DFT results

a free-standing (101) film of 5 cation layers cut from tetragonal (P42/nmc) Hf0.5Zr0.5O2, indexed on a 3.6 × 3.6 × 5.2 Å cell, Hf and Zr in alternate planes, at -3% biaxial strain, bare | r2SCAN on r2SCAN+rVV10 geometries (remark: not checked against measurements) | surface energy (mean of both faces, relative to the equally strained crystal): 1.24 J/m² | energy relative to the bulk monoclinic (P21/c) phase without strain: 437.0 meV per cation | energy of the equally strained crystal that it was cut from relative to the bulk monoclinic (P21/c) phase without strain: 107.8 meV per cation | vacuum level at the polarization's positive face minus that at its negative face: -0.56 eV
a free-standing (112) film of 8 cation layers cut from tetragonal (P42/nmc) ZrO2, indexed on a 3.6 × 3.6 × 5.2 Å cell, with 1 × (O replaced by 2 Cl) on each face per 37 Å² cell | PBEsol on r2SCAN+rVV10 geometries (remark: not checked against measurements; it may have no barrier to the lower form; only metastable) | surface energy (mean of both faces, relative to the crystal and free HCl and H2O at 0 K): 0.50 J/m² | energy relative to the bulk monoclinic (P21/c) phase and free HCl and H2O at 0 K: 222.3 meV per cation | energy change from the bare film (per O replaced by 2 Cl, taking up HCl and giving off H2O, negative if favorable): -2.522 eV | magnitude of the difference between its faces' vacuum levels: 0.00 eV
freestanding (001)-oriented nonpolar Pbcn HfO2 thin film with a thickness of 4 cation layers, indexing cell: 4.9 × 5.7 × 5.2 Å, adsorbates: none | LDA on r2SCAN+rVV10 geometries (remark: not checked against measurements) | surface energy (mean of both faces): 1.86 J/m² | energy relative to the bulk monoclinic (P21/c) phase: 995.2 meV per cation | energy of the crystal that it was cut from relative to the bulk monoclinic (P21/c) phase: 184.9 meV per cation | magnitude of the difference between its faces' vacuum levels: 0.00 eV
free-standing TiO2(101) thin film (rutile, P42/mnm, 6 cation layers), 2×1 surface unit cell, area 50 Å², HCl adsorbed on both sides, 2 on each | PBEsol on r2SCAN+rVV10 geometries (remark: not checked against measurements) | surface energy (mean of both faces, relative to the crystal and free HCl at 0 K): 0.16 J/m² | energy change from the bare film (per HCl taken up, negative if favorable): -1.510 eV